Computed values

With HSE06 + one-dimensional multiphonon theory, we obtain for the Pt_Si–In_Si pair in c-Si (net spin 1 μB at charge 0 and 0 μB at charge -1) (remark: from an extrapolated curve; such values missed their lab check badly, and real capture can be far faster) a direct multiphonon electron capture cross-section at 300 K, charge state 0 of 4.5e-17 cm², a direct multiphonon electron capture cross-section at 150 K, charge state 0 of 3e-18 cm², a direct multiphonon electron capture cross-section at 450 K, charge state 0 of 1.1e-16 cm², a direct multiphonon rate coefficient for electron capture at T = 300 K into the defect with initial charge q = 0 of 9.4e-10 cm³/s and an activation energy of the electron capture cross-section near 300 K, charge state 0 of 0.07 eV.
Calculations on Sr_Zr in monoclinic ZrO2 (net spin 2 μB at charge +2 and 1 μB at charge +1, in a metastable form at charge +1) with HSE06 + one-dimensional multiphonon theory (remark: the same atoms are lower as another defect; the host also self-traps holes; from an extrapolated curve; such values missed their lab check badly, and real capture can be far faster) yield a σp (direct multiphonon, 300 K, q = +1) of 2.4e-18 cm², a σp (direct multiphonon, 150 K, q = +1) of 6.6e-20 cm², a σp (direct multiphonon, 450 K, q = +1) of 1.4e-17 cm², a hole capture coefficient Cp at 300 K by direct multiphonon capture, initial charge state +1 of 1.5e-11 cm³/s and a thermal activation energy of σp near 300 K, hole capture by the defect in charge state +1 of 0.13 eV.
Calculations on the C_i–Mg_Si pair in 4H-SiC (on the quasi-cubic site of Si, net spin 1 μB at charge -1 and 0 μB at charge -2) with HISS + one-dimensional multiphonon theory with HSE06 coupling (remark: such values missed their lab check badly, and real capture can be far faster) yield a direct multiphonon electron capture cross-section at 300 K, charge state -1 of 4.8e-17 cm².
Calculations on Al_N in wurtzite AlN (net spin 1 μB at charge -1 and 0 μB at charge -2) with r2SCAN + one-dimensional multiphonon theory with HSE06 coupling (remark: other routes probably dominate; depends on where the coupling is taken; such values missed their lab check badly, and real capture can be far faster) yield a direct multiphonon electron capture cross-section at 300 K, charge state -1 of 1.6e-20 cm².
Calculations on the Sn_Ga–N_O pair in ZnGaInO4 (P2/m) (with its cations ordered, on the O site with 2 Ga + 2 Zn neighbours at a mean 2.03 Å, net spin 1 μB at charge +3 and 0 μB at charge +2) with HSE06 + one-dimensional multiphonon theory (remark: one charge is never the lowest (negative U); the pair isn't bound at some charges; the repulsion is overstated; such values missed their lab check badly, and real capture can be far faster) yield a σp (direct multiphonon, 300 K, q = +2) of 2.1e-22 cm², a σp (direct multiphonon, 450 K, q = +2) of 3.1e-21 cm², a hole capture coefficient Cp at 300 K by direct multiphonon capture, initial charge state +2 of 1.7e-15 cm³/s and a thermal activation energy of σp near 300 K, hole capture by the defect in charge state +2 of 0.19 eV.
Calculations on the Si_N–B_Si pair in β-Si3N4 (P6_3/m) (on the N site with 3 Si neighbours at a mean 1.74 Å, net spin 1 μB at charge -1 and 0 μB at charge -2, in a metastable form at charge -1) with HISS + one-dimensional multiphonon theory with HSE06 coupling (remark: one charge is never the lowest (negative U); the same atoms are lower as another defect; such values missed their lab check badly, and real capture can be far faster) yield a direct multiphonon electron capture cross-section at 300 K, charge state -1 of 5.6e-23 cm².
Calculations on Au_Ga in β-Ga2O3 (on the Ga site with 6 O neighbours at a mean 2.00 Å, net spin 0 μB at charge 0 and 1 μB at charge -1) with HSE06 + one-dimensional multiphonon theory (remark: the host also self-traps holes; other routes probably dominate; such values missed their lab check badly, and real capture can be far faster) yield a σp (direct multiphonon, 300 K, q = -1) of 5.6e-22 cm², a σp (direct multiphonon, 150 K, q = -1) of 6.5e-23 cm², a σp (direct multiphonon, 450 K, q = -1) of 6.9e-21 cm², a hole capture coefficient Cp at 300 K by direct multiphonon capture, initial charge state -1 of 3.4e-15 cm³/s and a thermal activation energy of σp near 300 K, hole capture by the defect in charge state -1 of 0.14 eV.
Calculations on Y_Zr in ZrHfO4 (Pc) (net spin 2 μB at charge +1 and 1 μB at charge 0) with DD-r2SCAN + one-dimensional multiphonon theory with HSE06 coupling (remark: the same atoms are lower as another defect; the host also self-traps holes; from an extrapolated curve; near or past the s-wave limit, so it only shows fast capture; such values missed their lab check badly, and real capture can be far faster) yield a σp (direct multiphonon, 300 K, q = 0) of 2.2e-14 cm².
With r2SCAN + one-dimensional multiphonon theory with HSE06 coupling, we obtain for the V_Ga–Ge_Ga pair in α-GaN (net spin 2 μB at charge 0 and 1 μB at charge -1) (remark: other routes probably dominate; such values missed their lab check badly, and real capture can be far faster) a σp (direct multiphonon, 300 K, q = -1) of 1.6e-16 cm².
Calculations on Bi_Sn in rutile SnO2 (net spin 1 μB at charge 0 and 0 μB at charge -1) with HSE06 + one-dimensional multiphonon theory (remark: such values missed their lab check badly, and real capture can be far faster) yield a direct multiphonon electron capture cross-section at 300 K, charge state 0 of 3.4e-14 cm², a direct multiphonon electron capture cross-section at 150 K, charge state 0 of 4e-14 cm², a direct multiphonon electron capture cross-section at 450 K, charge state 0 of 3.2e-14 cm², a direct multiphonon rate coefficient for electron capture at T = 300 K into the defect with initial charge q = 0 of 8.2e-07 cm³/s and an activation energy of the electron capture cross-section near 300 K, charge state 0 of 0.00 eV.
Calculations on Sn_Ti in anatase TiO2 (net spin 1 μB at charge +1 and 0 μB at charge 0) with r2SCAN + one-dimensional multiphonon theory with HSE06 coupling (remark: one charge would lose its carrier to a band; the host also self-traps holes; from an extrapolated curve; such values missed their lab check badly, and real capture can be far faster) yield a σp (direct multiphonon, 300 K, q = 0) of 2.5e-18 cm².
With r2SCAN + one-dimensional multiphonon theory with HSE06 coupling, we obtain for Y on Hf's site next to interstitial H in monoclinic HfO2 (P21/c) (net spin 0 μB at charge 0 and 1 μB at charge -1) (remark: one charge is never the lowest (negative U); one charge would lose its carrier to a band; from an extrapolated curve; such values missed their lab check badly, and real capture can be far faster) a direct multiphonon electron capture cross-section at 300 K, charge state 0 of 4.1e-18 cm².
Calculations on the H_i–Si_Al pair in α-Al2O3 (R-3c) (net spin 1 μB at charge +1 and 0 μB at charge 0, in a metastable form at charge +1) with HISS + one-dimensional multiphonon theory with HSE06 coupling (remark: one charge is never the lowest (negative U); such values missed their lab check badly, and real capture can be far faster) yield a σp (direct multiphonon, 300 K, q = 0) of 1.8e-20 cm².
With r2SCAN + one-dimensional multiphonon theory with HSE06 coupling, we obtain for the H_i–C_O pair in c-In2O3 (net spin 1 μB at charge +2 and 0 μB at charge +1) (remark: it has rearranged away from the named sites; one charge is never the lowest (negative U); the host also self-traps holes; the repulsion is overstated; such values missed their lab check badly, and real capture can be far faster) a σp (direct multiphonon, 300 K, q = +1) of 5.4e-23 cm².
With HSE06 + one-dimensional multiphonon theory, we obtain for O_N in sinoite (Si2N2O) (net spin 0 μB at charge +1 and 1 μB at charge 0) (remark: one charge is never the lowest (negative U); one vibration describes it poorly; such values missed their lab check badly, and real capture can be far faster) a σp (direct multiphonon, 300 K, q = 0) of 8.4e-22 cm², a σp (direct multiphonon, 150 K, q = 0) of 4e-22 cm², a σp (direct multiphonon, 450 K, q = 0) of 2.6e-21 cm², a hole capture coefficient Cp at 300 K by direct multiphonon capture, initial charge state 0 of 6.5e-15 cm³/s and a thermal activation energy of σp near 300 K, hole capture by the defect in charge state 0 of 0.05 eV.